crystal	system	theory	remark	minimum activation energy over directions, referenced to bulk diffusion [eV]	Qgb − Qv + E_seg (minimum over directions, E_seg < 0 for segregation) [eV]
in-plane diffusion of Cl in the Σ = 7 (321)[1̄11] symmetric tilt grain boundary of Cu (fcc)	-	RPBE	the same calculation in r2SCAN missed its lab check; may depend on the cell's width	-0.38	-1.29
Si interface diffusion at the Mo(110) ∥ TaN(0001) CSL interface (WC-type TaN, Ta termination)	15:14 lattice match, 0.4° rotation, strains of 1.4% and -0.7% in TaN	RPBE	the same calculation in r2SCAN missed its lab check; an idealized interface; may depend on the cell's width	-0.04	-0.40
ruthenium diffusion along the coincidence-site-lattice interface between copper (111) and titanium-terminated TiN(111)	4:3 lattice match, 30° rotation, strains of -2.4% and -2.4% in TiN	GGA-PBEsol	the same calculation in r2SCAN missed its lab check; an idealized interface; may depend on the cell's width	-0.68	-1.60
Nb diffusion along the Σ17 (530)[001] symmetric tilt grain boundary in bcc Mo	-	r²SCAN	this method missed its lab check; may depend on the cell's width	-1.31	-1.51